First-principles data

When H_i in a-In-Mg-Zn-O (In:Mg:Zn = 3:1:2) (charge -1, with H bonded to In at 1.89 Å, Mg at 2.02 Å, In at 2.15 Å, In at 2.22 Å, and 2.30 Å from the nearest O) is calculated with r²SCAN (remark: a learned potential made the glass; this method's wavenumbers just missed their lab check), the ω_max of H (harmonic) is 1305 cm⁻¹ and the net atomic charge of H from Bader analysis is -0.54 e.
We ran r²SCAN on interstitial H in amorphous In-Nb oxide (In:Nb = 5:1) (charge -1, with H bonded to In at 1.75 Å, In at 2.14 Å, and 2.51 Å from the nearest O) (remark: a learned potential made the glass; this method's wavenumbers just missed their lab check) and found that its ω_max of H (harmonic) is 1733 cm⁻¹ and its net atomic charge of H from Bader analysis is -0.41 e.